Computed values

r2SCAN meta-GGA predicts that MgZn4(Se2O4)(Se2O5)2(SeO3)2 (space group P1) has a hole effective mass along the a axis of 2.7 m_0.